Calculated properties

GW (G0W0@PBE) run on Na₂SbNbO₆ [Fm3̄m, no. 225] finished: computed VBM–CBM gap = 4.1 eV
revPBE+D3(BJ) run on hexagonal CdS, (101̄0) facet, 7.1 Å thick film finished: VBM depth below vacuum = 5.8 eV; vs measured: CdS (P63mc): ionisation energy = 7.21 eV
BLYP run on HfZrS₄, 2D sheet finished: VBM depth below vacuum = 6.2 eV
DFT-PBE run on AuIn₂Sn₂ [Fmm2, no. 42], (010) facet, 9.7 Å thick film finished: D(E) averaged from about 0.2 eV below to about 0.2 eV above E_F = 0.433 states/eV per atom
DFT-PBE run on Ga5SbP3As [P1] finished: theoretical density = 4.611 g/cc, avg. NN distance r_NN = 2.425 Å, a-axis lattice constant = 5.692 Å, cell parameter along the b axis = 6.957 Å, c = 6.969 Å, P–neighbour distance averaged over the 4 closest atoms = 2.403 Å
DFT-PBE run on W2S3Se [Pmm2], Cr substituting for W (site 3 of 4), 1 in 8 (remark: doubtful: it includes the strain energy of another functional's geometry) finished: energy of substitution = 0.7 eV
DFT (r2SCAN) run on delta-MgB₂H₈ finished: computed VBM–CBM gap = 5.8 eV
PBE+D3(BJ) run on Bi4SSe5 [Pm] finished: volume = 28 A^3/atom
HSE06@PBE run on LiBeAs [P4/nmm, no. 129], (100) facet, 9.4 Å thick film finished: VBM depth below vacuum = 4.6 eV
PET-MAD-S 1.6 (machine-learned potential) run on Zr₄CN₃ [R3̄m, no. 166], Sc substitutional on Zr (Sc_{Zr}) (next to 3 C and 3 N), substituted fraction x = 1/16 finished: energy of substitution = -0.1 eV
PBE+D3 run on Mg₄CdO₅ [Immm, no. 71], (010) facet, 8.7 Å thick film finished: VBM depth below vacuum = 4.8 eV
BLYP run on GeSiO₄ [P2₁, no. 4] finished: effective mass of electrons = 0.65 m_0
DFT-PBEsol run on Ti₃VO₈ [C2/m, no. 12] finished: volume = 10 A^3/atom
DFT-PBEsol run on Cu₃VSe₂S₂ [Cmm2, no. 35] (remark: doubtful: it includes the strain energy of another functional's geometry) finished: energy of mixing ΔE_mix (reference states: Cu₃VS₄ and Cu₃VSe₄, both in space group P4̄3m) = -3.275 meV/atom
PET-OMAD-S (machine-learned potential) run on LiMgPt₄ [P6̄, no. 174], neutral Pt antisite on the Mg site (Pt_{Mg}), pure-element reservoirs, 36-atom supercell finished: E_f = 1.6 eV
PW91 run on HfNbCN [P3m1, no. 156] finished: D(E) averaged from about 0.4 eV below to about 0.4 eV above E_F = 0.195 states/eV per atom